Calculated properties

r2SCAN predicts that BaTa2O11As2 (R32, no. 155) has a volume of 14.6 Å³/atom.
r2SCAN gives potassium tetrasilicate (K2Si4O9) (P6_3/m, no. 176) an electronic permittivity by r2SCAN of 2.61.
the free ion's multiplets gives Sm4N2Se3 (C2/m, no. 12) a free f ion's effective moment at 300 K of 1.6 μB.
r2SCAN predicts that the (210) surface of HfAs2 (Pnma) has a work function of 4.59 eV.